Simulation summary

crystal & space group & case & functional & result \\
\hline
NaLa(CO3)2 & Pmc21 & at 300 K & r2SCAN & κ$_{L}$ along a 2.1 W/(m·K); lattice thermal conductivity along the b axis 1.6 W/(m·K); κ$_{L}$,c 2.2 W/(m·K) \\
triclinic Cr1 Mg1 O8 P2 Sr1 & P$\bar{1}$ & temp. 300 K & r2SCAN+U & lattice thermal conductivity κ$_{L}$ 2.2 W/(m·K); k$_{L}$ (no isotope scattering) 2.2 W/(m·K); κ$_{L}$ at 100 nm grain size 1.8 W/(m·K); lattice thermal diffusivity 0.91 mm²/s; anharmonic phonon line width in % of frequency (heat-capacity-weighted average) 2.6 \\
Cu3Mo2O9 & P-1 & at 300 K & r2SCAN & κ$_{L}$ along a 1.5 W/(m·K); lattice thermal conductivity along the b axis 0.76 W/(m·K); κ$_{L}$,c 1.5 W/(m·K) \\
orthorhombic C3 Ca2 Na2 O9 & Amm2 & temp. 300 K & r2SCAN & lattice thermal conductivity κ$_{L}$ 1.9 W/(m·K); k$_{L}$ (no isotope scattering) 1.9 W/(m·K); κ$_{L}$ at 100 nm grain size 1.7 W/(m·K); anharmonic phonon line width in % of frequency (heat-capacity-weighted average) 3.3 \\
trigonal cadmium hexacyanoosmate(II) & P$\bar{3}$1m & temp. 300 K & r2SCAN & κ$_{L}$ along a 2.6 W/(m·K); lattice thermal conductivity along the b axis 2.6 W/(m·K); κ$_{L}$,c 3.1 W/(m·K) \\
monoclinic Mn1 O8 Se2 & C2/m & temp. 300 K & r2SCAN+rVV10 & lattice thermal conductivity κ$_{L}$ 2.8 W/(m·K); k$_{L}$ (no isotope scattering) 2.8 W/(m·K); κ$_{L}$ at 100 nm grain size 2.5 W/(m·K); lattice thermal diffusivity 1.3 mm²/s; anharmonic phonon line width in % of frequency (heat-capacity-weighted average) 2.6 \\
o-phosphorus(V) oxide & - & temp. 600 K & r2SCAN & lattice thermal conductivity κ$_{L}$ 2.8 W/(m·K); k$_{L}$ (no isotope scattering) 2.8 W/(m·K); κ$_{L}$ at 100 nm grain size 2.6 W/(m·K); lattice thermal diffusivity 1.0 mm²/s; anharmonic phonon line width in % of frequency (heat-capacity-weighted average) 2.6 \\
CdThMo3O12 & P63/m & at 300 K & r2SCAN & κ$_{L}$ along a 1.4 W/(m·K); lattice thermal conductivity along the b axis 1.4 W/(m·K); κ$_{L}$,c 2.0 W/(m·K) \\